Calculated properties

Q: What does a collision-limit estimate on ωB97M-V//PBE0-D3(BJ) give for the gas-phase reaction Hf(CH2Ph)(NMe2)3 → Hf(NMe2)3 + CH2Ph (remark: not checked against measurements)?
A: The log10 of the upper limit to the high-pressure-limit rate constant (s⁻¹) at 200 °C is -14.0, the log10 of the upper limit to the high-pressure-limit rate constant (s⁻¹) at 300 °C is -8.0 and the log10 of the upper limit to the high-pressure-limit rate constant (s⁻¹) at 400 °C is -3.8.

Q: What does DD-RSH-CAM give for Fe replacing Al in ordered In0.75Al0.25As (P-43m, #215) (an ordered alloy) (remark: this method missed its lab check)?
A: The upper limit of the stable charge-state range is 0.00 e and the minimum stable charge q_min is -1 e.

Task: estimate the transition-state theory with Eckart tunneling on ωB97M-V//ωB97X-D3(BJ) result for the gas-phase oxidative addition Pt(CH3)2(cod) + HCl → PtH(CH3)2(cod)Cl (cod: 1,5-cyclooctadiene) (remark: this method missed its lab check on rates; may be far slower at low pressure).
Answer: common logarithm of the limiting high-pressure reaction probability per collision at 100 °C -18.0, common logarithm of the limiting high-pressure reaction probability per collision at 200 °C -15.0, common logarithm of the limiting high-pressure reaction probability per collision at 300 °C -13.0 and common logarithm of the limiting high-pressure reaction probability per collision at 400 °C -11.6

Q: What does r²SCAN ΔSCF on r²SCAN+rVV10 geometries give for an N atom (bonded to 2 C and Hf) of intact adsorbed Hf(NMe2)4 on bare Ru(0001) (coverage 0.99 per nm²) (remark: its lab check passed, but had no case like this; the hole is probably overscreened in this small cell; a charge-transfer final state, so the main line may lie higher)?
A: The N 1s core-level binding energy (CLBE, Fermi-level reference, aligned to one measured peak) is 398.03 eV.

Q: What does r²SCAN+rVV10 on rev-vdW-DF2 geometries give for an ordered monolayer of the carboxylic acid C9H18O2 (R-COOH → RCOO* + H*, R = octyl, H* on a surface anion) on clean Cu2O(111) (4.84 molecules per nm², 3 per cell) (remark: not checked against measurements; a non-stoichiometric surface may be more stable; not every molecule is bonded to the surface; protons moved, so the layer isn't quite the equation's product; includes a rearrangement of the surface)?
A: The monolayer formation energy per molecule from the uncoated substrate and the vapor (negative values favorable) is -2.00 eV.

Q: What does HISS give for a regular Al-O bond near the interface of Al2O3 on Ga-terminated GaAs(001) (1.2 Å into the amorphous Al2O3 from interface 1, the upper cation-terminated (001) face of GaAs against Al2O3, total charge 0, reaction: Al-O + H2O → Al-OH + H-O) (remark: one path at one site in one model; not checked against measurements)?
A: The barrier for the forward reaction is 1.10 eV, the reverse barrier is 0.14 eV and the reaction energy, ΔE is 0.95 eV.

Q: What does DFT (PBEsol) give for ZrO2:Al (Pca2₁, 6.25% cation-site substitution, 1.56% of O sites vacant for charge balance) (stress-free, one quasi-random Zr30Al2O63 cell, uniform polarization reversal with the polar and spacer layers swapping roles) (remark: not checked against measurements)?
A: The ferroelectric switching barrier is 27.7 meV per formula unit, the E_reversed − E_initial (dopants fixed in place) is 23.4 meV per formula unit and the spontaneous polarization P_s (half the switched charge along c) is 41.0 μC/cm2.

Task: estimate the ωB97X-D3(BJ) result for gaseous Ru(CO)4(N2) (name: tetracarbonyl(dinitrogen)ruthenium).
Answer: largest carbon–ruthenium–nitrogen bond angle 180 degrees

Q: What does HSE06 on r²SCAN geometries give for a Zn atom (bonded to 4 O at 1.87 to 2.01 Å) in amorphous InGaZnO4 (cooled at 270 K/ps) (defect-free, quenched sample 3) (remark: such values missed their lab check; a learned potential made the glass)?
A: The ⁶⁷Zn quadrupolar coupling constant C_Q is -22.6 MHz.

Task: estimate the r²SCAN-D4//ωB97X-D3(BJ) result for the process RuH2(CO)2(g) + e⁻ → RuH(CO)2(g) + H⁺(g) + 2e⁻ (remark: not checked against measurements).
Answer: reaction threshold energy from thermochemistry at 0 K 16.55 eV

Q: What does HSE06 on r²SCAN+rVV10 geometries give for a freestanding (01-12)-oriented α-Ga2O3 (corundum structure, R-3c) film 3 cation layers thick (indexed on a 5.0 × 5.0 × 13.4 Å cell, bare) (remark: not checked against measurements)?
A: The surface energy σ (mean of both faces) is 1.48 J/m2, the energy relative to the bulk β (C2/m) phase is 889.3 meV per cation, the energy of the crystal that it was cut from relative to the bulk β (C2/m) phase is 73.3 meV per cation and the magnitude of the vacuum-level step across the film is 1.50 eV.

Task: estimate the PBEsol (partly with r²SCAN force constants) + T-matrix and Boltzmann transport result for interstitial Si in zinc-blende GaAs (F-43m) (charge +2, no free-carrier scattering, 1e20 defects/cm³, 300 K, relaxation-time approximation) (remark: the same calculation in r2SCAN missed its lab check on dopants that give free carriers; the defect's scattering is probably a little low; from a small supercell, whose images affect the defect strongly).
Answer: frequency below which phonons carry 50% of the heat 1.2 THz and phonon MFP Λ at κ_cum/κ_L = 50% 350 nm

Q: What does rev-vdW-DF2//r²SCAN+rVV10 give for the removal of one surface atom as H2O(g) on (101) surface of anatase TiO2, initially clean, following adsorption of 3.4 HCl nm⁻² (1.16 nm² cell) (remark: not checked against measurements; an upper bound)?
A: The lowest removal energy found among the sites, with any ligands supplied by the surface is 1.23 eV.

Q: What does RPBE//r²SCAN+rVV10 give for HCl/hydroxylated m-HfO2(001), θ(HCl) = 7.6 nm⁻², bridging OH before adsorption 7.6 nm⁻² (1.05 nm² cell)?
A: The modification-induced vacuum level shift, measured against the potential deep inside the slab is 1.37 eV.

Q: What does r²SCAN+rVV10 give for the reaction Hf-N + NH3 → Hf-NH2 + H-N of one molecule with one Hf-N bond in non-crystalline Hf2Si2O5N2 (at one 2.06 Å bond picked for a low transition state, with the attacked Hf bonded to 3 O and 2 N, and the leaving N to 4 Hf at angles of 94°, 103° and 136° to the bond, in the product) (remark: a learned potential made the glass; other bonds change too; the attacked bond doesn't fully break)?
A: The Hf(attacked)–N(leaving) distance is 2.31 Å, the distance between the attacked Hf and the N of the molecule is 2.21 Å, the distance d(N–H) between the molecule's N and the H being transferred is 2.98 Å and the distance between the leaving-group nitrogen and the transferring hydrogen is 1.04 Å.

Q: What does HISS + transition-state theory with a kT/h prefactor give for an O vacancy near the interface of SiO2 on Si(001) (0.0 Å into the Si from interface 1, total charge 0, reaction: Si-Si + HF → Si-F + H-Si) (remark: one path at one site in one model; an end point may not be fully relaxed; more than one step, with one saddle converged; the reactants have a lower arrangement; not checked against measurements)?
A: The log10 of the ZPE-corrected forward rate constant in s⁻¹ at 125 °C is -5.7 and the log10 of the ZPE-corrected forward rate constant in s⁻¹ at 400 °C is 2.1.